crystal, symmetry, method, result
Si1 Ti1 Zr1, P4/nmm, r²SCAN, mean Bader charge (Zr) 1.33 e; mean Bader charge (Ti) 0.80 e; mean Bader charge (Si) -2.13 e
C2H6CsNO4S2, P21/c, r2SCAN+rVV10, mean Bader charge (Cs) 0.92 e; mean Bader charge (C) -0.21 e; mean Bader charge (O) -1.41 e; mean Bader charge (N) -1.76 e; mean Bader charge (H) 0.09 e; mean Bader charge (S) 3.17 e
Pt2 Sb1, Aea2, r²SCAN, mean Bader charge (Pt) -0.47 e; mean Bader charge (Sb) 0.93 e
B8 La5 Si2, P4/mbm, r²SCAN, mean Bader charge (La) 1.44 e; mean Bader charge (Si) -1.39 e; mean Bader charge (B) -0.55 e